First-principles data

Calculations on FeCo3Pt2Ni2 [P-4m2] (at 4 GPa) with r²SCAN yield a V/N of 12.0 Å³ per atom.